Formula; Symmetry; Case; Method; Remark; Result
GeClBr; Pnma; on the lattice of GeClI; r²SCAN+rVV10; without LO-TO splitting; highest Γ-point phonon frequency 312 1/cm
Ag3HfF7; Cm; -; SevenNet-0 (machine-learned potential); -; E_form -2.25 eV atom⁻¹
O; P42/mnm; -; HSE06+D3; without LO-TO splitting; highest Γ-point phonon frequency 1734 1/cm
Cd2SnZn2Te5; Imm2; -; DFT (LDA); -; E_form -0.26 eV atom⁻¹
pilsenite (Bi4Te3); -; -; PET-OMAD-S (machine-learned potential); -; "elastic stiffness constant C44 31.16 GPa; ν_VRH 0.306; aggregate compressional wave velocity V_P 2.546 km/s; shear sound speed (polycrystalline) 1.346 km/s; Debye temperature Θ_D from the average sound velocity 138.8 K"
BaSrH3I; C2/m; -; DFT (LDA); -; mean atomic volume 19.9 A^3/atom
Rh4SiP; R-3m; -; DFT-r2SCAN; -; "ρ_ph(300 K) in the ab plane 6.574 μΩ cm; phonon-limited electrical resistivity ρ_c at room temperature 5.976 μΩ cm; electron-phonon coupling strength λ 0.314; electron MFP at room temperature 12.94 nm"
NiCu4; I4/m; on the lattice of PdCu4; DFT-r2SCAN; -; average DOS within approximately ±0.2 eV of the Fermi level 0.443 states/eV per atom
Cu2SiO3; Cmc21; +1.6% biaxial strain in the (100) plane, other dimensions held; HSE06+D3(BJ); -; calculated band-gap energy 2.74 eV
Ag2Se3Mo3O16; C2; -; SevenNet-l3i5 (machine-learned potential); -; lowest zone-center optical phonon frequency (negative if imaginary) -34.59 1/cm
Ta5VN6; P-6; -; N12; doubtful; average DOS within approximately ±0.4 eV of the Fermi level 0.164 states/eV per atom
TiZrCrMo3; R3m; -; DFT-PBEsol; -; calculated band-gap energy 0.00 eV
Co2AsPO8; P-1; -; rVV10; -; mean atomic volume 10.2 A^3/atom
NbAg4; I4/m; -; DFT (LDA); without LO-TO splitting; highest Γ-point phonon frequency 203 1/cm
AlHf4N4; I4/m; on the lattice of ScHf4N4; DFT-r2SCAN; -; average DOS within approximately ±0.2 eV of the Fermi level 0.350 states/eV per atom
MgBe3O4; P63mc; -; BLYP; -; reciprocal of the direction-averaged inverse hole effective mass 1.569 m₀